Q: What does DD-PBE0 on HSE06 geometries give for a substitutional indium impurity paired with an interstitial iron atom in diamond cubic silicon (charge 0, spin 3/2, about C2v symmetry, nucleus: In with 4 Si at 2.51 to 2.62 Å and 1 Fe at 2.74 Å, part of the defect, 2.74 Å from the atom with the most spin) (remark: the isotropic part lacks core polarization)?
A: The A_iso(¹¹⁵In) is -10.2 MHz and the b(¹¹⁵In) (A∥ = a + 2b) is 18.4 MHz.

Q: What does ωB97M-V//ωB97X-D3(BJ) give for the oxidative addition reaction Rh(Me-amd)(CO)₂(g) + NH₃(g) → RhH(Me-amd)(NH₂)(CO)₂(g) (Me-amd: N,N'-dimethylacetamidinate) (remark: this method missed its lab check on activation energies)?
A: The ΔH‡ (298 K, singlet path, vs. separated reactants) is 176.2 kJ/mol.